{"compound": "defect chalcopyrite ZnAl₂Te₄(100)/matlockite-type CaHBr(001) interface", "method": "r2SCAN+rVV10 with HSE06 band edges", "valence offset (film less substrate) [eV]": 1.27, "conduction offset (film less substrate) [eV]": -1.68}